Computed values

Fd-3m Ge(110) on Pn-3m SiC2N4(110) / r2SCAN+rVV10 / work of separation: 0.738 J/m^2 / d_min (film–substrate): 1.93 angstrom / interface dipole potential: -0.0484 eV
Fd-3m Si(111) on P-3m1 Pr2O3(01-11), fit 3 / r2SCAN+rVV10 / work of separation: 2.22 J/m^2 / d_min (film–substrate): 1.69 angstrom / interface dipole potential: 1.99 eV
Cu(001) on WC-ended W2C(110) (ζ-Fe2N structure) / r2SCAN+rVV10 / work of separation: 3.32 J/m^2 / interfacial work of adhesion (bounded above by 2γ of the metal): 3.32 J/m^2 / θ_c: 49.9 ° / interlayer distance at the interface: 1.45 angstrom
Fm-3m HfO2(111) on P-3m1 Pd3P2S8(0001) / r2SCAN+rVV10 / work of separation: 0.113 J/m^2 / d_min (film–substrate): 2.96 angstrom / interface dipole potential: -0.0381 eV
Pm-3m BaSnO3(110) on Cc BiScO3(010) / r2SCAN+rVV10 / work of separation: 2.79 J/m^2 / d_min (film–substrate): 2.01 angstrom
P42/mnm RuO2(100) on Fm-3m Yb(110) / r2SCAN+rVV10 / work of separation: 9.21 J/m^2 / d_min (film–substrate): 2.12 angstrom
YAlO3(001) (orthorhombic perovskite structure) with a V(110) overlayer / r2SCAN+rVV10 (remark: this method failed a lab check: a work of adhesion's change between two substrates) / work of separation: 2.57 J/m^2 / interfacial work of adhesion (bounded above by 2γ of the metal): 2.57 J/m^2 / θ_c: 96.9 °
Fm-3m TaC(100) on I4/mmm MoSi2(001) / r2SCAN+rVV10 / work of separation: 3.61 J/m^2 / d_min (film–substrate): 1.88 angstrom / Φ(TaC) − Φ(MoSi2): -0.896 eV
Fd-3m LaRh2(100) on Pm-3n Nb3Au(100) / r2SCAN+rVV10 / work of separation: 4.55 J/m^2 / d_min (film–substrate): 2.69 angstrom / Φ(LaRh2) − Φ(Nb3Au): -0.00615 eV
R-3m Sb(0001) on Pnma MoO3(100) / r2SCAN+rVV10 (remark: this method failed a lab check: work of separation) / work of separation: 0.406 J/m^2
P63/mmc Pt2B(10-10) on P63mc AlN(10-10) / r2SCAN+rVV10 (remark: this method failed a lab check: work of separation) / work of separation: 2.47 J/m^2
Fm-3m NaCl(100) on Pca21 CoAsS(010) / r2SCAN+rVV10 / work of separation: 0.465 J/m^2 / d_min (film–substrate): 2.76 angstrom / interface dipole potential: -0.807 eV
Fm-3m HfN(100) on I4/mmm In(110), fit 4 / r2SCAN+rVV10 / work of separation: 1.58 J/m^2 / d_min (film–substrate): 2.83 angstrom / Φ(HfN) − Φ(In): -1.99 eV
Pm-3n V3Sn(110) on P21/c HfO2(10-1) / r2SCAN+rVV10 (remark: this method failed a lab check: work of separation) / work of separation: 3.25 J/m^2
Fm-3m LiF(100) on Immm RbO(001), fit 4 / r2SCAN+rVV10 / work of separation: 0.122 J/m^2 / d_min (film–substrate): 3.16 angstrom / interface dipole potential: -0.514 eV
F-43m GaSb(110) on Pnma SrCaSi(100) / r2SCAN+rVV10 / work of separation: 1.21 J/m^2 / d_min (film–substrate): 2.33 angstrom / interface dipole potential: 2.62 eV